Computed values

Q: What does r2SCAN give for an O atom (bonded to 1 In and 2 Ga; 3.44 Å from the defect) at interstitial H (charge -1; as a hydroxyl; nearest metals Ga at 2.5 Å, Ga at 2.6 Å, Zn at 2.6 Å, In at 2.7 Å and Ga at 2.8 Å) in melt-quenched amorphous InGaZnO4 (quench rate 270 K/ps) (remark: such values missed their lab check; a learned potential made the glass; it may ionize in a larger cell; metals trap two of the electrons, and in HSE06 such forms are almost never as stable as charge +1; includes a lasting rearrangement of the glass)?
A: The quadrupole coupling C_Q of ¹⁷O is 4.58 MHz and the field-gradient asymmetry η is 0.55.